- Mo5 Nb2 Ta1 (I4/mmm, #139), (001) plane strained biaxially by -1%: HSE atomic volume 16 Å^3/atom
- WMoSe3Te (P3m1): r2SCAN+D3(BJ) atomic volume 22 Å^3/atom
- Ag4 In3 Sb4 Sn1 (Pm, #6): GGA-PBEsol atomic volume 23 Å^3/atom
- Ga2Al3N5 (I4/mmm), at 4 GPa: GGA-PBEsol atomic volume 9 Å^3/atom
- Pt2 Rb1 Se3 (R-3m, #166): PET-OMAD-S (machine-learned potential) atomic volume 27 Å^3/atom
- C1 Hf2 N1 Nb1 (R3m, #160): PET-MAD-S 1.6 (machine-learned potential) atomic volume 14 Å^3/atom
- Na3Sr3AsSb2 (P-62m), at 6 GPa: r2SCAN+SOC atomic volume 27 Å^3/atom
- Mn2 P2 Sr1 (P-3m1, #164): GGA-PBEsol atomic volume 17 Å^3/atom
- W3MoO8 (Pmm2): PET-OMAD-S+D3(BJ) (machine-learned potential) atomic volume 11 Å^3/atom
- P2 Ta1 V1 (P-3m1, #164): r2SCAN+SOC atomic volume 15 Å^3/atom
- Cu2 La1 Ni1 (R3m, #160): HSEsol atomic volume 18 Å^3/atom
- In4 P4 S1 Zn1 (R3m, #160): rev-vdW-DF2 atomic volume 25 Å^3/atom